orthorhombic Zr3N4; the study of doping limits (r2SCAN, against HSE06's band edges); n-type doping limit below the conduction-band bottom: -0.25 eV; p-type doping limit above the valence-band top: 0.76 eV
SnAg2BaS4 [I222]; the study of doping limits (r2SCAN+rVV10, against HSE06's band edges); n-type doping limit below the conduction-band bottom: 0.71 eV; p-type doping limit above the valence-band top: -0.90 eV
monoclinic MoY2O6; the study of doping limits (r2SCAN, against HSE06's band edges); n-type doping limit below the conduction-band bottom: -0.04 eV; p-type doping limit above the valence-band top: 1.27 eV
ordered In0.125Ga0.875Sb [F-43m]; the study of doping limits (r2SCAN+rVV10, against HSE06's band edges); n-type doping limit below the conduction-band bottom: -0.33 eV; p-type doping limit above the valence-band top: -0.71 eV
BeSnP2 [I-42d]; the study of doping limits (r2SCAN, against HSE06's band edges); n-type doping limit below the conduction-band bottom: -0.016 eV; p-type doping limit above the valence-band top: -0.08 eV
layered Ti3Li2O7; the study of doping limits (r2SCAN, against HSE06's band edges); n-type doping limit below the conduction-band bottom: 0.40 eV; p-type doping limit above the valence-band top: 2.31 eV
Hf2CN4 [P-3m1]; the study of doping limits (r2SCAN, against HSE06's band edges); n-type doping limit below the conduction-band bottom: 0.56 eV; p-type doping limit above the valence-band top: 0.70 eV
ordered ZnSn0.5Si0.5P2 [I-4]; the study of doping limits (r2SCAN, against HSE06's band edges); n-type doping limit below the conduction-band bottom: 0.33 eV; p-type doping limit above the valence-band top: 0.06 eV
ordered In0.25Ga0.75Sb [P-43m]; the study of doping limits (r2SCAN+rVV10, against HSE06's band edges); n-type doping limit below the conduction-band bottom: -0.45 eV; p-type doping limit above the valence-band top: -0.75 eV; lower doping limit: -0.75 eV
SnHgCu2SeS3 [Cm]; the study of doping limits (r2SCAN, against HSE06's band edges); n-type doping limit below the conduction-band bottom: -0.135 eV; p-type doping limit above the valence-band top: 0.19 eV
B1 YN; the study of doping limits (r2SCAN, against HSE06's band edges); n-type doping limit below the conduction-band bottom: -2.44 eV; p-type doping limit above the valence-band top: 0.07 eV
Ba2O2F2 [C2/m]; the study of doping limits (r2SCAN+rVV10, against HSE06's band edges); n-type doping limit below the conduction-band bottom: 3.01 eV; p-type doping limit above the valence-band top: 0.64 eV
B1 CaO; the study of doping limits (r2SCAN, against HSE06's band edges); n-type doping limit below the conduction-band bottom: -0.31 eV; p-type doping limit above the valence-band top: -0.06 eV; lower doping limit: -0.31 eV
half-Heusler SnPdZr; the study of doping limits (r2SCAN+rVV10, against HSE06's band edges); n-type doping limit below the conduction-band bottom: -0.82 eV; p-type doping limit above the valence-band top: -0.55 eV
KGe2N3 [Cmc21]; the study of doping limits (r2SCAN, against HSE06's band edges); n-type doping limit below the conduction-band bottom: 0.15 eV; p-type doping limit above the valence-band top: 0.72 eV
FeSi-type RuSi [P213]; the study of doping limits (r2SCAN, against HSE06's band edges); n-type doping limit below the conduction-band bottom: -0.304 eV; p-type doping limit above the valence-band top: -1.18 eV
ZnAl2S4 [I-4]; the study of doping limits (r2SCAN+rVV10, against HSE06's band edges); n-type doping limit below the conduction-band bottom: 0.61 eV; p-type doping limit above the valence-band top: 1.34 eV
AlInHgTe4 [I-4]; the study of doping limits (r2SCAN+rVV10, against HSE06's band edges); n-type doping limit below the conduction-band bottom: 0.36 eV; p-type doping limit above the valence-band top: 0.38 eV; lower doping limit: 0.36 eV
GaZn3AgS5 [P1]; the study of doping limits (r2SCAN, against HSE06's band edges); n-type doping limit below the conduction-band bottom: 0.93 eV; p-type doping limit above the valence-band top: 0.71 eV
DySbTe3 [R3m]; the study of doping limits (r2SCAN+rVV10, against HSE06's band edges); n-type doping limit below the conduction-band bottom: 0.50 eV; p-type doping limit above the valence-band top: -0.26 eV
ScSbTe3 [Pnma]; the study of doping limits (r2SCAN+rVV10, against HSE06's band edges); n-type doping limit below the conduction-band bottom: 0.24 eV; p-type doping limit above the valence-band top: -0.21 eV
K5CuSb2 [R-3m]; the study of doping limits (r2SCAN, against HSE06's band edges); n-type doping limit below the conduction-band bottom: 0.78 eV
ordered CuAlTe1.5Se0.5 [C2]; the study of doping limits (r2SCAN, against HSE06's band edges); n-type doping limit below the conduction-band bottom: 1.11 eV; p-type doping limit above the valence-band top: -0.21 eV; lower doping limit: -0.21 eV
Au2CaSr4O8 [I4/mmm]; the study of doping limits (r2SCAN, against HSE06's band edges); n-type doping limit below the conduction-band bottom: 1.276 eV; p-type doping limit above the valence-band top: 1.11 eV
In2ZnGeN4 [I-42m]; the study of doping limits (r2SCAN+rVV10, against HSE06's band edges); n-type doping limit below the conduction-band bottom: -1.301 eV; p-type doping limit above the valence-band top: 1.37 eV
ZnLiN [F-43m]; the study of doping limits (r2SCAN, against HSE06's band edges); n-type doping limit below the conduction-band bottom: 0.75 eV; p-type doping limit above the valence-band top: 0.02 eV; higher doping limit: 0.75 eV
Ga2Hg5Se8 [I-4m2]; the study of doping limits (r2SCAN+rVV10, against HSE06's band edges); n-type doping limit below the conduction-band bottom: -0.37 eV; p-type doping limit above the valence-band top: 0.56 eV
In2AgAsSe2 [I-4m2]; the study of doping limits (r2SCAN+rVV10, against HSE06's band edges); n-type doping limit below the conduction-band bottom: -0.39 eV; p-type doping limit above the valence-band top: 0.37 eV
Y3O4Br [Cmcm]; the study of doping limits (r2SCAN, against HSE06's band edges); n-type doping limit below the conduction-band bottom: -0.18 eV; p-type doping limit above the valence-band top: 0.68 eV
Ag2ZnSnTe4 [I-4]; the study of doping limits (r2SCAN, against HSE06's band edges); n-type doping limit below the conduction-band bottom: 0.14 eV; p-type doping limit above the valence-band top: -0.10 eV; higher doping limit: 0.14 eV
SnMgCu2Te4 [I-4]; the study of doping limits (r2SCAN, against HSE06's band edges); n-type doping limit below the conduction-band bottom: 0.29 eV; p-type doping limit above the valence-band top: 0.06 eV; lower doping limit: 0.06 eV
MgCaSrSi2O7 [P21]; the study of doping limits (r2SCAN, against HSE06's band edges); n-type doping limit below the conduction-band bottom: 0.50 eV; p-type doping limit above the valence-band top: 1.91 eV